Within DD-RSH-CAM, the point defect Fe$_{\mathrm{Ga}}$ in luzonite-type Ga$_3$AlAs$_4$ (chemically ordered alloy) is found to have a distance between Fe and its nearest neighbor As in the 0 charge state of 2.47 Å, a displacement of Fe from the lattice site in charge state 0 of 0.01 Å, a distance between Fe and its nearest neighbor As in the -1 charge state of 2.50 Å and a displacement of Fe from the lattice site in charge state -1 of 0.00 Å.